Simulation summary

| Crystal | Symmetry | System | Functional | Result |
|---|---|---|---|---|
| LiInSe2 | Pna21 | (010) surface | r2SCAN | electron affinity (semilocal DFT) 4.17 eV |
| smirnite (Bi₂O₅Te) | - | (100) surface | r2SCAN+rVV10 | electron affinity (semilocal DFT) 3.00 eV; IE (semilocal DFT) 5.50 eV |